| Compound | Space group | Method | Density of electronic states g(E) within roughly 0.2 eV on either side of the Fermi level [states/eV per atom] | Mean magnitude of the group velocity on the Fermi surface [10⁵ m/s] | Electron spin polarization in an energy window around EF [%] | Largest local magnetic moment (spin contribution) [μ_B] |
|---|---|---|---|---|---|---|
| HfRuFeAl | F-43m | optB86b-vdW | 1.015 | 2.489 | -55.00 | 0.676 |